Computed values

When orthorhombic ScZr3 [Pmm2, No. 25] is calculated with LDA (remark: doubtful: the average over energy may be far from the value at the Fermi level itself, and can even change the other way), the electronic density of states near the Fermi level (within about 0.2 eV) is 0.981 states/eV per atom and the mean Fermi velocity ⟨vF⟩ is 2.455 10⁵ m/s.